Calculated properties

hexagonal Re3N (P-6m2, no. 187), (11-20) biaxial strain, ε_∥ = +3%, ε_⊥ = 0
functional: PET-OMAD-S (machine-learned potential)
energy relative to the unstrained cell: 58.10 meV/atom
mean in-plane stress, positive in tension: 23.86 GPa

orthorhombic SnSiO4 (Cmmm, no. 65), biaxial ε_∥ = +0.5%, (010) plane
functional: SevenNet-l3i5 (machine-learned potential)
energy relative to the unstrained cell: 1.052 meV/atom
mean in-plane stress, positive in tension: 3.277 GPa

aluminum nitride, freestanding sheet, uniaxially strained by +0.8% along a shortest lattice vector
functional: PET-OMAD-S (machine-learned potential)
energy relative to the unstrained cell: 0.813 meV/atom
uniaxial stress, positive in tension: 0.803 N/m

trigonal ZnCdO2 (P3m1, no. 156), biaxial ε_∥ = +1.5%, (0001) plane
functional: revPBE
energy relative to the unstrained cell: 3.051 meV/atom
mean in-plane stress, positive in tension: 1.963 GPa

HfZrBr4Cl4 (P2), +3% uniaxial strain along [100]
functional: PBE+D3(BJ)
energy relative to the unstrained cell: 2.255 meV/atom
uniaxial stress, positive in tension: 0.854 GPa

orthorhombic disodium tellurite (Pma2, no. 28), uniaxial strain ∥ [100]: -0.75%
functional: r²SCAN
remark: doubtful: it includes the strain energy of another functional's geometry
energy relative to the unstrained cell: -0.347 meV/atom

CaZn2P2 (P-3m1), -0.75% biaxial strain in the (11-20) plane
functional: PET-OMAD-S+D3(BJ) (machine-learned potential)
energy relative to the unstrained cell: 1.046 meV/atom
mean in-plane stress, positive in tension: -1.279 GPa

B2 NiBe, (001) biaxial strain, ε_∥ = +1.6%, ε_⊥ = 0
functional: PET-MAD-S 1.6 (machine-learned potential)
energy relative to the unstrained cell: 5.567 meV/atom
mean in-plane stress, positive in tension: 6.199 GPa

orthorhombic Zn3S2Se (C222, no. 21), under uniaxial strain of +2.4% in the [010] direction, other dimensions fixed
functional: PET-MAD-S 1.6+D3(BJ) (machine-learned potential)
energy relative to the unstrained cell: 4.236 meV/atom
uniaxial stress, positive in tension: 3.025 GPa

monoclinic W4S3Se2Te3 (Pm, no. 6), biaxial ε_∥ = +3%, (001) plane
functional: optB88-vdW
energy relative to the unstrained cell: 23.91 meV/atom
mean in-plane stress, positive in tension: 5.139 GPa

trigonal Zn2SeTe (P3m1, no. 156), biaxial ε_∥ = -0.5%, (11-20) plane
functional: PET-MAD-S 1.6 (machine-learned potential)
energy relative to the unstrained cell: 0.367 meV/atom
mean in-plane stress, positive in tension: -0.486 GPa

trigonal NbTaC (P-3m1, no. 164), biaxial ε_∥ = -1.5%, (11-20) plane
functional: r²SCAN
remark: doubtful
energy relative to the unstrained cell: 9.935 meV/atom